First-principles data

An O atom (bonded to 4 In; 2.70 Å from the defect) at an O vacancy holding two H (charge 0; as two H on metals; the missing O was bonded to 4 In; nearest metals In at 2.0 Å, In at 2.2 Å, In at 2.3 Å, In at 2.4 Å and In at 3.3 Å) in glassy In2O3 was studied in DFT-r2SCAN (remark: not checked against measurements; a learned potential made the glass; with the core hole its sign may differ), where its initial-state chemical shift of the O 1s binding energy from its mean in the defect-free film equals 0.55 eV and its O 1s binding energy shift without final-state effects, relative to the same atom in the absence of the defect equals 0.19 eV.
P21/c ZrO2 co-doped with 3.12% Y on the cation sublattice and 1.56% H on the anion sublattice (zero external stress, random alloy modelled by one Zr31YO63H SQS) was studied in DFT-HSE06 (remark: not checked against measurements), where its calculated VBM–CBM gap (counting any defect levels) equals 5.35 eV.
Within ωB97X-D3(BJ), the insertion reaction SiCl(CH3)3 + SiHCl → CH3SiHClSiCl(CH3)CH3 in the gas phase is found to have a Hirshfeld charge on the less positive Si at the reaction site in the product of 0.25 e and a Hirshfeld charge on the more positive Si at the reaction site in the product of 0.28 e.
Within r2SCAN+rVV10//rev-vdW-DF2, Al(Me-amd)(CH3CH(CH2)CH3)2 on the mixed Al/Co termination of CoAl(110) (Me-amd: N,N'-dimethylacetamidinate) (remark: the same calculation in rev-vdW-DF2 missed its lab check on binding energies; the program warned about an electronic state; the slab's lower magnetic state isn't used) is found to have a harmonic Gibbs free energy of adsorption at 10 Pa and 400 °C of -0.04 eV.
Within PBEsol ΔSCF on r2SCAN+rVV10 geometries, a C atom (bonded to H, O and 2 C) of intact adsorbed iPrOH on bare Cu(100) (coverage 0.99 per nm²) is found to have a C 1s binding energy (referenced to the Fermi level, calibrated to one measured line) of 286.76 eV.
The band of the C-H stretch of CH3 bonded to N (the higher in wavenumber of 2 such; 2 modes per cell) at the reacting site after the step SiMe3(NMe2) → SiMe3* + NMe2* on bare (111)-oriented Rh (1.0 nm² supercell) was studied in rev-vdW-DF2 (remark: such values missed their lab check in r2SCAN+rVV10; the product may have lower forms), where its intensity-weighted average harmonic wavenumber equals 2914 1/cm.
A defect pair of C on the N site and C on the N site in beta-Si3N4 (lowest-energy configuration for each charge state) was studied in DD-r2SCAN (remark: the pair may not be bound; not checked against measurements), where its relaxation volume (charge state -2, electron reservoir at the VBM) equals 7.6 Å3, its relaxation volume in charge state -2 with the Fermi level at the conduction band minimum equals 3.1 Å3, its strain derivative of the defect formation energy, dE_f/dε, for biaxial tension in the (001) plane, q = -2, EF at the VBM equals -133 meV/%, its dE_f/dε for uniaxial stress ∥ [100] (ε > 0 in tension, q = -2, EF = E_VBM, min. over orientations) equals -107 meV/% and its max ∂E_form/∂ε for [100] uniaxial stress, tension positive, maximum taken over orientations, charge state q = -2, εF = VBM equals 85 meV/%.
Mg on Al's site in α-Al2O3 in R-3c (net spin 2 μB at charge +1 and 1 μB at charge 0) was studied in HISS (remark: this method missed its lab check), where its (+/0) CTL above the VBM equals 0.75 eV and its (+/0) CTL below the CBM equals 8.69 eV.
Within DFT-r2SCAN, an O atom (bonded to 3 In and 1 Ga; to 2 In and 1 Ga without the defect; 3.69 Å from the defect) at interstitial H (charge +1; as a hydroxyl; nearest metals In at 2.6 Å, In at 2.8 Å, In at 2.8 Å, Ga at 3.3 Å and In at 3.6 Å) in amorphous In-Ga oxide (In:Ga = 2:1) (remark: not checked against measurements; a learned potential made the glass; without the cell's charged background, about 0.2 eV higher per unit of positive charge; with the core hole its sign may differ) is found to have an initial-state chemical shift of the O 1s binding energy from its mean in the defect-free film of -0.21 eV and an O 1s binding energy shift without final-state effects, relative to the same atom in the absence of the defect of 0.50 eV.
Within ωB97M-V//ωB97X-D3(BJ), the gas-phase dissociative electron attachment e⁻ + SeMe(NiPr2) → SeMe⁻ + NiPr2 (remark: not checked against measurements) is found to have a thermochemical onset at 0 K of 0.28 eV.
The nearest metal to an H on metal at interstitial H (charge -1) in amorphous indium-gallium oxide (1:2 In:Ga) was studied in r2SCAN ΔSCF (remark: not checked against measurements; a learned potential made the glass; some sites include a lasting rearrangement of the glass; most sites probably have a lower form), where its 1-standard-deviation spread of the Ga 2p XPS chemical shift over the 22 sites at which that atom is gallium equals 0.22 eV and its 1-standard-deviation spread of the In 3d XPS chemical shift over the 10 sites at which that atom is indium equals 0.31 eV.
Within r2SCAN ΔSCF, Pb on the Mg site in periclase (MgO) (charge +2, atom: O with 5 Mg at 2.12 to 2.17 Å and 1 Pb at 2.14 Å, 2.1 Å from the defect) (remark: such values missed their lab check) is found to have an O 1s binding energy shift with respect to the pristine bulk of 1.44 eV, an initial-state component of the oxygen 1s XPS chemical shift, referenced to the defect-free host of 2.04 eV and a final-state contribution to the O 1s core-level shift relative to the perfect crystal of -0.60 eV.
Within DFT-r2SCAN, N on the Se site in 2H-WSe2 in P63/mmc, no. 194 (2H polytype, at the measured lattice, charge -1, C3v symmetry, local vibrational mode: the 2nd highest of 3, mainly a stretch of W-N, degenerate) is found to have a ν_harm(¹⁵N) − ν_harm(¹⁴N) for isotopic substitution of the defect N of -18.6 1/cm.
Within DFT-r2SCAN, an O atom (neighbours Ga at 1.78 Å (which has 3 O), In at 2.05 Å (5 O), In at 2.14 Å (6 O); 3.09 Å from the defect) at an O vacancy (charge +1; the missing O was bonded to 3 Ga; nearest metals Ga at 1.9 Å, Ga at 2.0 Å, Ga at 2.4 Å, Ga at 2.9 Å and In at 3.7 Å) in amorphous indium-gallium oxide (1:5 In:Ga) (remark: not checked against measurements; a learned potential made the glass; this form is never the stable one in HSE06) is found to have a one-third of the trace of the ¹⁷O hyperfine tensor of -25.9 MHz, a principal ¹⁷O hyperfine coupling constant of smallest magnitude of -16.8 MHz, a principal ¹⁷O hyperfine coupling constant of intermediate magnitude of -17.2 MHz and an oxygen-17 principal hyperfine parameter A of largest magnitude of -43.6 MHz.
Al(CH3)2Cl2 on the mixed aluminum/ruthenium-terminated RuAl (110) surface was studied in rev-vdW-DF2 (remark: a bond is so stretched that an adsorbate may be little more than its pieces; some starts fell apart, so it may be short-lived), where its net Bader charge of the adsorbate equals -0.53 e, its ΔΦ upon adsorption (1 adsorbate per 1.01 nm²) equals -0.08 eV and its wavenumber of the stiffest harmonic adsorbate mode equals 3019 1/cm.
Within HSE06 on r2SCAN+rVV10 geometries, P42/nmc-phase ZrO2 whose cation sites are 12.5% Al and whose O sites are 3.12% vacant, the vacancies compensating the dopant (epitaxial constraint: polar phase (001), biaxial strain -2%, orientation of lowest energy for this phase, 1 SQS, Zr28Al4O62) (remark: not checked against measurements; the polar phase is strongly distorted; the tetragonal cell is distorted, and is tetragonal only on average) is found to have a highest occupied level relative to that of the polar Pca2_1 film, aligned at the anions of -0.20 eV and a lowest unoccupied level relative to that of the polar Pca21 film, aligned at the anions of -0.01 eV.
the decomposition of AlH(CH3)2* to Al(CH3)2* + H* over Al/Sc-terminated Al3Sc(111) in the presence of preadsorbed atomic bromine (8.6 atoms/nm²) (1.16 nm² surface supercell) was studied in RPBE//rev-vdW-DF2 (remark: the saddle has no imaginary mode on a rigid slab; any barrier to entering the layer is left out; the top lies below the separated reactants or products), where its saddle-point energy with respect to the gaseous reactant equals 0.27 eV.
Within rev-vdW-DF2, the reaction Cu(P(CH3)3)(Cp)* → Cu(Cp)* + P(CH3)3* on Al-terminated θ-CuAl2(001) precovered with 2.7 CH3CH(CH2)CH3 per nm² (1.83 nm² surface supercell) (remark: the surface itself rearranges; the layer rearranges into a higher form than its reference, and a lower one may exist; the search may have missed a lower arrangement of the layer) is found to have a copper-phosphorus distance in the activated complex (bond being broken) of 2.84 Å, a ν_imag of the transition state (magnitude, slab frozen) of 47 1/cm, a net charge on the adsorbate at the saddle point (Bader partitioning) of -2.21 e and a zero-point vibrational energy correction to the forward reaction barrier of -0.02 eV.
the reaction HI* → H* + I* on Ir(111) precovered with 7.8 Cl per nm² (1.03 nm² cell) was studied in optB88-vdW//rev-vdW-DF2 (remark: the same calculation in rev-vdW-DF2 missed its lab check on clean surfaces' barriers; the layer rearranges into a higher form than its reference, and a lower one may exist; the search may have missed a lower arrangement of the layer), where its ETS − EIS, with the adsorbed reactant as initial state equals 0.24 eV and its transition-state energy relative to the separately adsorbed products equals 1.00 eV.
the reaction WOF4* + Si(CH3)3* → WOF3* + SiF(CH3)3* on W(110) was studied in harmonic transition-state theory on optB88-vdW//rev-vdW-DF2 (remark: the same calculation in rev-vdW-DF2 missed its lab check on barriers; the path may rise further; only an estimate, as no saddle converged; further bonds break past the saddle), where its log10 of the reverse rate constant in s⁻¹ at 300 °C, per site at unit coverages equals -2.6.
a Si vacancy near the Al2O3/Si(001) interface (1.8 Å into the Si from interface 2, the lower (001) face of Si against Al2O3, at a site bonded to 4 Si) was studied in HISS (remark: one site in one model; one charge is only metastable; the defect moves or rebonds away from this site; includes a wider rearrangement of the stack; not converged with the cell's size; the same calculation in HSE06 missed its lab check), where its Fermi energy relative to the Si VBM at which charge states +2 and 0 are equally stable equals -0.02 eV.
A defect pair of the C interstitial and a Ti monovacancy in TiSi2 in Cmcm, no. 63 (in a hole beside the vacant site) was studied in PBEsol + defect scattering theory (remark: not checked against measurements), where its average residual resistivity per at.% over crystal directions, dilute limit equals 85.2 μΩ cm per at.%.
gaseous ZnMeCl (name: chloro(methyl)zinc) was studied in binary-encounter-Bethe (BEB) theory on G0W0 levels//ωB97X-D3(BJ) (remark: this method missed its lab check), where its total electron-impact ionization cross section at the peak equals 9.55 Å².
Within DFT-r2SCAN, a Zn atom (bonded to 4 O; 2.81 Å from the defect) at interstitial H (charge +1; as a hydroxyl; nearest metals Ga at 2.4 Å, Ga at 2.5 Å, Zn at 2.8 Å, Zn at 2.8 Å and Ga at 3.0 Å) in amorphous gallium-zinc oxide (1:1 Ga:Zn) (remark: not checked against measurements; a learned potential made the glass; without the cell's charged background, about 0.2 eV higher per unit of positive charge; with the core hole its sign may differ) is found to have an initial-state chemical shift of the Zn 1s binding energy from its mean in the defect-free film of 0.12 eV and a Zn 1s binding energy shift without final-state effects, relative to the same atom in the absence of the defect of 0.32 eV.
Within DFT-HSE06, a defect pair of a C-on-Si antisite and N on the C site in 4H-SiC (4H polytype, charge 0, spin 1/2, on the hexagonal site of C and the quasi-cubic site of Si, about Cs symmetry, nucleus: Si with 4 C at 1.88 to 1.91 Å, 2.66 Å from the atom with the most spin) is found to have a spin density integrated over the atom's Voronoi cell of 0.038 electrons, a local s-channel spin population (PAW-sphere projection) of 0.006 electrons, a PAW-sphere p spin population of the atom of 0.009 electrons and a d-projected spin magnetization within the atom's PAW sphere of 0.007 electrons.
Within rev-vdW-DF2//r2SCAN+rVV10, SiMe3(NMe2) adsorbed on InP(100)-(2×2), ending in P dimers with one H each (molecular adsorption, coverage 0.72 nm⁻²) (remark: not checked against measurements) is found to have an adsorption energy (negative if bound) of -0.63 eV.
Within r2SCAN ΔSCF on r2SCAN+rVV10 geometries, a Cl atom (in Cl5W; bonded to W; Cl-W 2.26 Å; one of 2 alike) of reacted WCl6 (split into Cl5W (on Hf and O) and Cl (on Hf)) on bare monoclinic HfO2(-111) (coverage 0.76 per nm²) (remark: not checked against measurements; other products may be lower; less sure, as electrons probably drifted into a level that the hole pulls down) is found to have a Cl 2p3/2 XPS chemical shift referenced to the Cl atom bonded to W in the free WCl6 molecule of -1.15 eV and a screening contribution to the Cl 2p3/2 binding energy shift with respect to Cl bound to W in gaseous WCl6 of -0.95 eV.
Within rev-vdW-DF2, an ordered monolayer of the phosphonic acid C12H27O3P (R-PO(OH)2 → RPO3H* + ½ H2, R = dodecyl) on Pd(111) (clean surface) (molecules packed at 4.36 per nm², 2 to a cell) (remark: not checked against measurements; r2SCAN+rVV10's magnetism here may be an artefact; without spin, though the layer may be magnetic) is found to have a SAM formation energy per molecule vs the unfunctionalized surface and gas-phase precursor (negative if exothermic) of -1.86 eV and a reaction energy per unit area relative to the uncoated surface and gas-phase molecules (negative = favorable) of -8.1 eV/nm².
the reaction TiF3* → TiF2* + F* on Si/Ti-terminated Ti5Si3(0001) was studied in optB88-vdW//rev-vdW-DF2 (remark: this method puts whole depositions too far uphill; the program warned about an electronic state), where its reaction energy E_rxn, non-interacting separate adsorbates equals -0.41 eV.
MoH2Cp2 adsorbed on Mo(321) precovered with 10.8 H per nm² (1.67 nm² surface supercell) was studied in RPBE//rev-vdW-DF2 (remark: the same calculation in rev-vdW-DF2 missed its lab check on clean surfaces; an adsorbate's ring lies on the surface, and has nearly left its metal; it may split as it lands), where its change in adsorbate binding energy from the clean surface (positive = weakened, negative = strengthened) equals 1.88 eV.
Within RPBE//rev-vdW-DF2, the reaction Ni(EtCp)2(g) + 7 N2H4(g) → Ni(s) + 14 HCN(g) + 16 H2(g) (remark: this method missed its lab check, putting depositions too far uphill) is found to have a reaction energy (electronic) of 13.71 eV, a reaction free energy at 200 °C with each gas at 1 bar of -5.34 eV, a reaction free energy at 300 °C with each gas at 1 bar of -8.39 eV and a reaction free energy at 400 °C with each gas at 1 bar of -11.49 eV.
Within DFT-r2SCAN, LiF in Fm-3m, no. 225 (shear plane (111), shear direction [11-2], remaining stresses zero) is found to have an ε⊥ (normal to the slip plane) at shear strain γ = 1.4% of 0.0 %, an ε⊥ (normal to the slip plane) at shear strain γ = 3.5% of 0.1 %, an ε⊥ (normal to the slip plane) at shear strain γ = 7% of 0.4 %, an ε⊥ (normal to the slip plane) at shear strain γ = 10.5% of 1.0 %, an ε⊥ (normal to the slip plane) at shear strain γ = 14% of 1.7 % and an ε⊥ (normal to the slip plane) at shear strain γ = 17.5% of 2.5 %.